Calculated properties

1. single zinc adatom at a close-packed step of Al(100): transition-state theory on PBEsol with r2SCAN+rVV10's prefactor (remark: the same calculation in r2SCAN+rVV10 missed its lab check on barriers; the prefactor is assumed, and may be tenfold off) exchange rate per path for step descent at 25 °C 5300 s⁻¹, exchange rate per path for step descent at 100 °C 350000 s⁻¹, exchange rate per path for step descent at 250 °C 4.1e+07 s⁻¹, exchange rate per path for step descent at 400 °C 5.7e+08 s⁻¹
2. amorphous In-Ga oxide (In:Ga = 3:1), O atom (bonded to 3 In; 2.84 Å from the defect) at interstitial H (charge -1; as a hydroxyl; nearest metals Ga at 2.4 Å, In at 2.4 Å, In at 2.5 Å, In at 2.7 Å and In at 3.5 Å): r²SCAN (remark: not checked against measurements; a learned potential made the glass; metals trap two of the electrons, and in HSE06 such forms are almost never as stable as charge +1; includes a lasting rearrangement of the glass; without the cell's charged background, about 0.2 eV higher per unit of positive charge; with the core hole its sign may differ) O 1s binding energy shift in the initial-state approximation, relative to the O mean in the pristine film 0.01 eV, initial-state ΔBE(O 1s) vs. the same atom without the defect -0.09 eV
3. β-Si3N4(0001) (6.0 NH2/nm², 6.0 NH/nm²), C atom (in C8H20N3W; bonded to 3 H and C; one of 6 alike) of the adsorbed product of the step N-W(NtBu)2(NMe2)* + NH3 → N-W(NtBu)2(NH2)* + HNMe2 (earlier: W(NtBu)2(NMe2)2 binds at N-H and loses NMe2 as HNMe2), θ = 0.67 nm⁻²: HSE06 ΔSCF on r2SCAN+rVV10 geometries (remark: not checked against measurements; the product may have lower forms) core-level C 1s binding-energy shift (relative to C bonded to 3 H and C in gaseous W(NtBu)2(NMe2)2) -0.91 eV
4. isolated slab with 6 metal-atom layers built from bulk ferroelectric Pca21 HfO2 in the (001) orientation, polar axis c, 1×2 cell, with 2 × (OH⁻ added on the positive face and H⁺ added on the negative face), doped with 2 N for O and 1 O vacancy per 52 Å² cell, dopants in the outermost cation layer at the polarization's negative face: r2SCAN+rVV10 (remark: not checked against measurements) mean cation CN of N 4, average N bond length 2.170 Å, average net Bader charge per N atom -1.74 e, mean number of cations bound to NH2 2, mean bond length of NH2 2.31 Å, mean Bader charge of NH2 -0.61 e
5. ZrSe2-supported SnSSe layer (S-Sn-Se upward) in AbC BaC registry, stacking written from the bottom layer up, anion sites capitalized, lattice mismatch fully accommodated by strain: DFT-LDA (remark: not checked against measurements; rough, as the gap is nearly or fully closed) E_v vs. top-surface vacuum level -5.518 eV, CB edge position vs. top vacuum level -5.431 eV
6. elementary step Si2H6(ads) + F(ads) → SiH3SiH2(ads) + HF(ads) on Si-terminated Mo3Si(110) at a precoverage of 14.8 F nm⁻², surface cell area 1.35 nm²: rev-vdW-DF2 (remark: this method missed its lab check on clean surfaces' barriers; the layer has a lower arrangement that the search missed; the barrier may be too high, as the path starts above the reactants' lowest state; the surface itself rearranges; the layer rearranges into a higher form than its reference, and a lower one may exist; may include a further rebuilding of the surface; the clean surface was searched harder than the layer; it binds differently on the clean surface) transition-state energy relative to that on the clean surface, both referenced to the gas phase 2.73 eV
7. m-ZrO2, defect pair of Ge substituting for Zr and Hf substituting for Zr (Ge_Zr–Hf_Zr), charge +1, spin 1/2, about C1 symmetry, nucleus: O with 3 Zr at 2.06 to 2.15 Å, 2.62 Å from the atom with the most spin: HSE ¹⁷O Fermi contact term -11.0 MHz, axial component of the ¹⁷O hyperfine tensor, (A∥ − A_iso)/2 -12.1 MHz, C_Q(¹⁷O) -0.66 MHz, quadrupolar asymmetry parameter η_Q 0.85, net unpaired spin inside the atomic Voronoi polyhedron 0.070 electrons, atomic s spin population ρ_s (PAW sphere) 0.002 electrons
8. 4H-SiC, Pd substituting for Si (Pd_Si), 4H polytype, charge -1, spin 3/2, on the hexagonal site of Si, about C3v symmetry, nucleus: C with 4 Si at 1.87 to 1.89 Å, 4.77 Å from the atom with the most spin, mean of 6 alike: HSE carbon-13 contact hyperfine coupling 5.02 MHz, anisotropic ¹³C HFC A_aniso (A∥ = A_iso + 2A_aniso) 1.12 MHz, net unpaired spin inside the atomic Voronoi polyhedron 0.028 electrons, atomic s spin population ρ_s (PAW sphere) 0.003 electrons, p-projected spin magnetization within the atom's PAW sphere 0.016 electrons
9. α-cristobalite SiO2(101) with 4.9 single silanols per nm², band of the Si-O stretch of OH bonded to Si (mixed with the bend of OH bonded to Si; motion of the slab's own bonds; 5 modes per cell) at the reacting site before the step O-H* + Ru(EtCp)(dmpd) → O-Ru(dmpd)* + EtCpH (dmpd = 2,4-dimethylpentadienyl), 1.6 nm² cell: rev-vdW-DF2 average length of the stretching bonds 1.644 Å
10. unmodified RuO2 (110) surface, ordered monolayer of the carboxylic acid C19H38O2 (R-COOH → RCOO* + H*, R = octadecyl, H* on a surface anion), coverage 5.1 molecules nm⁻², 2 per surface cell: optB88-vdW on rev-vdW-DF2 geometries (remark: this kind of calculation missed its lab check; r2SCAN+rVV10's magnetism here may be an artefact; such changes were mostly too negative; noisy by about 0.05 eV; not every molecule is bonded to the surface; protons moved, so the layer isn't quite the equation's product; without spin, though the layer may be magnetic) work function change upon coating -1.18 eV
11. parallel bilayer of Sb2Te3 midway between AbCaB CaBcA and AbCaB AbCaB stacking, site order: bottom to top, uppercase = anion: optB86b-vdW (remark: not checked against measurements; sensitive to the choice of valence shells) energy relative to AbCaB CaBcA stacking 59.85 meV per unit cell, vdW gap d_vdW (atomic plane to atomic plane) 3.076 Å
12. Ga at the Al site near the GaN(0001) interface with Al2O3 on top, 1.1 Å into the amorphous Al2O3 from interface 2, the N face, (000-1), of GaN against Al2O3, at a site bonded to 1 N + 4 O, Fermi level at the VBM of GaN, against α-Ga and fcc Al: r²SCAN (remark: one site in one model; not checked against measurements) ΔE_f, charge state +1 3.23 eV, ΔE_f, charge state 0 2.70 eV
13. a-InGaO (In:Ga = 1:1), In atom (bonded to 5 O at 2.11 to 2.24 Å), quenched structure 7, no defects: LAK on r2SCAN geometries (remark: such values missed their lab check, which had only other elements; a learned potential made the glass) ¹¹⁵In quadrupole coupling C_Q (eQV_zz/h) 234 MHz
14. SiO2 on (11-20)-oriented SiC (4H polytype), O atom (bonded to 2 Si at 1.63 Å with an angle of 131°; 2.2 Å from the defect's centre; 0.8 Å into the 4H-SiC from the interface) at a Si vacancy (charge -1; spin moment 1 μB; 2.2 Å into the 4H-SiC from the interface) in a stack: HSE06 ΔSCF (remark: atoms' shifts narrowly missed their lab check; one small model of the interface; the mean of any spin-split line; includes a wider rearrangement of the stack; atoms move off their sites; includes this model's interface dipole) O 1s BE shift (reference: mean peak position inside the amorphous SiO2, defect absent) -1.40 eV
15. surface reaction SiHCl3_ad → SiHCl2_ad + Cl_ad on Si-terminated NbSi2(10-12) in the presence of 5.2 coadsorbed I per nm², surface cell area 1.53 nm²: optB88-vdW//rev-vdW-DF2 (remark: the same calculation in rev-vdW-DF2 missed its lab check on clean surfaces' barriers; the surface itself rearranges) E_a from the adsorbed reactant 1.69 eV
16. hexagonal GaN, defect pair of Ca substituting for Ga and In substituting for Ga (Ca_Ga–In_Ga), charge +1, spin 1, about Cs symmetry, nucleus: In with 4 N at 2.08 to 2.12 Å, part of the defect, 4.83 Å from the atom with the most spin: r2SCAN on HSE06 geometries (remark: the isotropic part lacks core polarization) isotropic part of the ¹¹⁵In hyperfine interaction -12.9 MHz, axial component of the ¹¹⁵In hyperfine tensor, (A∥ − a_iso)/2 0.72 MHz
17. w-AlN, S substituting for N (S_N), charge state +1: HSE06 (partly with r2SCAN force constants) + T-matrix (remark: not checked against measurements; the defect's scattering is probably a little low; a charged defect's resonance can depend on the cell's size) ν_res, lowest resonant scattering frequency of phonons, sharp or broad, from phase shifts 5.3 THz
18. bare NiAl(110), F atom (bonded to 2 Al of the surface) of reacted hexafluorobutadiene (split into 2 × F (on Al) and C4F4 (on Al and Ni)), coverage 1.08 per nm²: r2SCAN ΔSCF on r2SCAN+rVV10 geometries (remark: not checked against measurements; other products may be lower) E_B(F 1s) plus adsorbate-free surface work function, minus E_B of F bonded to C in gaseous C4F6 (F–C 1.35 Å) -3.94 eV, initial-state part of the F 1s shift (relative to F bonded to C in gaseous C4F6, F-C 1.35 Å, after adding the adsorbate-free surface's work function) -0.58 eV, final-state (screening) part of the F 1s shift (relative to F bonded to C in gaseous C4F6, F-C 1.35 Å, after adding the adsorbate-free surface's work function) -3.36 eV
19. amorphous In-Ga-Zn-O (In:Ga:Zn = 1:3:6), Zn atom (neighbours O at 1.90, 1.91, 1.98 and 2.06 Å; nearest metal Ga at 2.87 Å; 2.47 Å from the defect) at an O vacancy (charge +2; the missing O was bonded to 1 In and 3 Zn; nearest metals Zn at 2.0 Å, Zn at 2.0 Å, In at 2.4 Å, Zn at 2.5 Å and Zn at 2.9 Å): r2SCAN ΔSCF (remark: not checked against measurements; a learned potential made the glass; without the cell's charged background, about 0.2 eV higher per unit of positive charge) ΔBE(Zn 2p) relative to the Zn mean in the defect-free film 0.29 eV
20. wurtzite ZnO, Tc dopant on a Zn site, charge +1, spin 2, about Cs symmetry, nucleus: O with 3 Zn at 1.99 to 2.01 Å and 1 Tc at 2.10 Å, 2.1 Å from the atom with the most spin: DD-PBE0 on HSE06 geometries ¹⁷O Fermi contact term 0.33 MHz, axial component of the ¹⁷O hyperfine tensor, (A∥ − A_iso)/2 1.45 MHz, C_Q(¹⁷O) -0.60 MHz, net unpaired spin inside the atomic Voronoi polyhedron 0.049 electrons
21. gaseous NbH3(CH3)Cp: ωB97X-D3(BJ) net dipole moment 2.93 D
22. H-covered AlN(000-1) surface, neutral As atom on N's site, H atop 3 of 4 outermost atoms, 1.00 nm² lateral cell: HSE06-D3(BJ)//r2SCAN+rVV10 (remark: includes a rearrangement of the surface; its k-points omit Γ, so the gap may be too wide) calculated gap of the thin slab with its surface states (with As in the top atomic layer (a covered site)) 3.98 eV, highest occupied level of the slab (with As in the top atomic layer (a covered site), relative to vacuum) -4.92 eV, lowest unoccupied level of the slab (with As in the top atomic layer (a covered site), relative to vacuum) -0.93 eV, calculated gap of the thin slab with its surface states (with As in the top atomic layer (a threefold site)) 4.16 eV, highest occupied level of the slab (with As in the top atomic layer (a threefold site), relative to vacuum) -5.04 eV, lowest unoccupied level of the slab (with As in the top atomic layer (a threefold site), relative to vacuum) -0.88 eV
23. a-InGaO (In:Ga = 2:1), O atom (bonded to 3 In; 3.38 Å from the defect) at interstitial H (charge -1; as a hydroxyl; nearest metals Ga at 2.3 Å, In at 2.4 Å, In at 2.5 Å, In at 2.7 Å and In at 2.8 Å): r²SCAN (remark: not checked against measurements; a learned potential made the glass; it may ionize in a larger cell; metals trap two of the electrons, and in HSE06 such forms are almost never as stable as charge +1; without the cell's charged background, about 0.2 eV higher per unit of positive charge; with the core hole its sign may differ) O 1s binding energy shift in the initial-state approximation, relative to the O mean in the pristine film -0.13 eV, initial-state ΔBE(O 1s) vs. the same atom without the defect 0.29 eV
24. (0001)-oriented hexagonal La2O3 with a hydroxylated surface (OH coverage: 10.0 nm⁻²), band of the Hf-O stretch of O bonded to Hf and three La (mixed with the skeletal bend at La bonded to eight O; one mode per cell) at the reacting site after the step O-HfCl3* + H2O → O-HfCl2(OH)* + HCl (earlier: HfCl4 binds at O-H and loses Cl as HCl), cell area 1.2 nm²: r2SCAN+rVV10 (remark: such values missed their lab check in r2SCAN+rVV10; one of several forms of this termination; the product may have lower forms) harmonic normal-mode frequency 653 cm^-1
25. amorphous-phase Si2N2O, reaction Si-N + CH3OH → Si-OCH3 + H-N of one molecule with one Si-N bond, a single typical 1.72 Å bond between the attacked Si (bound to 4 N) and the leaving N (bound to 3 Si, angles to the bond 118° and 128°): rev-vdW-DF2 on r2SCAN+rVV10 geometries (remark: barely checked against measurements; a learned potential made the glass; other bonds change too; probably about 0.2 eV too low, to judge by coupled cluster on molecules; the attacked bond doesn't fully break) TS energy (relative to the isolated molecule and bare glass) 3.36 eV, activation barrier ΔE‡ referenced to the molecule's most stable precursor state at the bond 0.63 eV
26. a single Au adatom on monolayer 1T-HfSe2: r2SCAN+rVV10 (remark: this method missed its lab check on barriers; may depend on the cell and k-mesh) ΔE_hop, easy direction 0.175 eV
27. a-InZnO (In:Zn = 1:1), In atom (bonded to 6 O; 3.86 Å from the defect) at an O vacancy (charge 0; the missing O was bonded to 3 In and 1 Zn; nearest metals Zn at 1.6 Å, In at 2.0 Å, In at 2.0 Å, In at 2.9 Å and In at 3.1 Å): LAK on r2SCAN geometries (remark: such values missed their lab check, which had only other elements; a learned potential made the glass) ¹¹⁵In quadrupole coupling C_Q (eQV_zz/h) 229 MHz
28. zircon-type HfSiO4, defect pair of Al substituting for Si and N substituting for O (Al_Si–N_O), charge +1, spin 1/2, about C1 symmetry, nucleus: O with 1 Si at 1.63 Å and 2 Hf at 2.16 to 2.29 Å, 2.65 Å from the atom with the most spin: PBEsol on HSE06 geometries (remark: this charge is never the stable one) ¹⁷O Fermi contact term -3.44 MHz, axial component of the ¹⁷O hyperfine tensor, (A∥ − A_iso)/2 -3.44 MHz, C_Q(¹⁷O) 2.88 MHz, net unpaired spin inside the atomic Voronoi polyhedron 0.021 electrons
29. bare anatase TiO2(101), Hf atom (bonded to 4 I, and to 2 O of the surface) of intact adsorbed HfI4, coverage 0.86 per nm²: PBEsol ΔSCF on r2SCAN+rVV10 geometries (remark: not checked against measurements; less sure for a transition metal in a compound) Hf 4f7/2 CLS relative to Hf coordinated to 4 I in an isolated HfI4 molecule -1.27 eV
30. [Pt(SO4)2(H2O)2]²⁻ in aqueous solution, square planar, singlet, ligand bound by 2 sulfuryl O; ligand, in any protonation state: sulfate: B3LYP-D4/C-PCM with 12 explicit outer waters average Pt–O bond length to the ligand's sulfuryl O atoms 2.036 Å, average Pt–OH₂ bond length 2.050 Å, number of hydrogen bonds donated to outer-sphere water molecules 2, H-bond count with outer waters (solute as acceptor) 10
31. cubic diamond (C), defect pair of an O substitutional and a S substitutional (O_C–S_C), charge +1, spin 1/2, about Cs symmetry, nucleus: C with 4 C at 1.53 to 1.55 Å, 2.33 Å from the atom with the most spin, mean of 2 alike: PBEsol on HSE06 geometries carbon-13 contact hyperfine coupling 40.7 MHz, anisotropic ¹³C HFC A_aniso (A∥ = A_iso + 2A_aniso) 4.55 MHz, net unpaired spin inside the atomic Voronoi polyhedron 0.041 electrons
32. Ru2Al3 (space group I4/mmm), Zr migration by the vacancy mechanism, on Al's site, paired with a vacancy of Al, rich limits set by the pure elements or spontaneous vacancies, ignoring other compounds: optB86b-vdW on r2SCAN geometries (remark: the same calculation in r2SCAN missed its lab check; a lower, disordered structure isn't counted; an upper bound; diffusion in real samples may be far faster) E_a for diffusion, equilibrium c_v, Ru-rich 3.16 eV, E_a for diffusion, equilibrium c_v, Al-rich 4.28 eV